First-principles data

1. Zr2ON2 (No. 1): DFT-r2SCAN ⟨q_Bader⟩(Zr) 2.46 e, ⟨q_Bader⟩(O) -1.41 e, ⟨q_Bader⟩(N) -1.76 e
2. NaAc2InTe4 (No. 10): DFT-HSE06 theoretical min. direct gap 1.53 eV, theoretical band gap with SOC 1.05 eV, theoretical direct band gap with SOC 1.49 eV
3. BeH2Br2 (No. 15): DFT-HSE06 theoretical min. direct gap 5.70 eV, theoretical band gap with SOC 5.51 eV
4. Ti2TaGe2 (No. 127): DFT-r2SCAN bulk resistivity times mean free path along the axis where the product is largest 22.6 ×10⁻¹⁶ Ω m²
5. VWMn2 (No. 123): DFT-r2SCAN spectral reflectance R(λ) at 450 nm 48 %, spectral reflectance R(λ) at 550 nm 48 %, spectral reflectance R(λ) at 633 nm 49 %, spectral reflectance R(λ) at 650 nm 50 %
6. ZnGa8 (No. 139): DFT-r2SCAN spectral reflectance R(λ) at 450 nm 90 %, spectral reflectance R(λ) at 550 nm 89 %, spectral reflectance R(λ) at 633 nm 90 %, spectral reflectance R(λ) at 650 nm 90 %
7. ZnSbBO5 (No. 15): DFT-r2SCAN electron effective mass at 9° from the normal to the bc plane 0.38 m0, effective mass of electrons along the crystallographic b axis 0.39 m0, electron effective mass me* at 9° from c 0.45 m0
8. Pd4Au (No. 71): DFT-r2SCAN density of states at the Fermi energy including spin-orbit interaction 1.34 per eV per atom
9. Hf2Zr2Pd (C2/m): DFT-r2SCAN elastic shear modulus 39.2 GPa, modulus of elasticity 106 GPa, ν 0.35, D_calc 10.3 g/cm³, incompressibility K 116 GPa, A^U 1.7
10. SrAl2H2 (No. 164): DFT-r2SCAN distance between the nearest aluminum and hydrogen atoms 1.70 Å, distance between the nearest strontium and hydrogen atoms 2.66 Å
11. Ca2YbCu2O4Br2 (No. 139): r²SCAN+rVV10 Yb spin moment magnitude (with SOC) 0.49 Bohr magnetons, Cu spin moment magnitude (with SOC) 0.18 Bohr magnetons
12. Mg3NiPd2In3 (No. 189): DFT-r2SCAN bulk resistivity times mean free path along the axis where the product is largest 13.4 ×10⁻¹⁶ Ω m²